Simulation summary

With HSE06, we obtain for YRuGa (P$\bar{6}$2m) a ΔH$_{f}$ of -0.61 eV per atom.
With MS1, we obtain for BaTiWO6 (P312) a ΔH$_{f}$ of -2.86 eV per atom.
With PBEsol, we obtain for Ta3NbW4 (Cmmm) a ΔH$_{f}$ of -0.09 eV per atom.
Calculations on Hf$_{3}$TaAs (Pm$\bar{3}$m) with r2SCAN yield a ΔH$_{f}$ of 0.32 eV per atom.
With PBEsol, we obtain for WAg$_{2}$Cu (P4/mmm) a ΔH$_{f}$ of 0.40 eV per atom.
Calculations on Hf$_{2}$Co (I4/mcm) with RPA@r2SCAN yield a ΔH$_{f}$ of -0.23 eV per atom.
With MACE-MPA-0 (machine-learned potential), we obtain for RuNiAl$_{2}$ (Cmmm) a ΔH$_{f}$ of -0.71 eV per atom.
Calculations on Sr$_{2}$GeSe$_{4}$ (Ama2) with PBEsol+D3(BJ) yield a ΔH$_{f}$ of -1.32 eV per atom.
With PBEsol, we obtain for GeCdZn$_{5}$Se$_{7}$ (R3m) a ΔH$_{f}$ of -0.53 eV per atom.
Calculations on Ag$_{2}$HgSnS$_{4}$ (I$\bar{4}$2m) with LDA yield a ΔH$_{f}$ of -0.31 eV per atom.
With PBEsol, we obtain for Ga$_{4}$AlP$_{2}$Bi$_{2}$Sb (Cm) a ΔH$_{f}$ of -0.12 eV per atom.
With LDA, we obtain for GaAl$_{3}$As$_{2}$PSb (Pm) a ΔH$_{f}$ of -0.37 eV per atom.
With r2SCAN, we obtain for HfTaVSi$_{6}$ (P2) a ΔH$_{f}$ of -0.43 eV per atom.
With PET-MAD-S 1.6+D3(BJ) (machine-learned potential), we obtain for ZnPS$_{3}$ (C2/m) a ΔH$_{f}$ of -0.62 eV per atom.
With PET-MAD-S 1.6+D3(BJ) (machine-learned potential), we obtain for LaSc$_{2}$H$_{3}$At$_{6}$ (Cm) a ΔH$_{f}$ of -1.14 eV per atom.
Calculations on SrMgAuSiGe (C222$_{1}$) with optPBE-vdW yield a ΔH$_{f}$ of -0.52 eV per atom.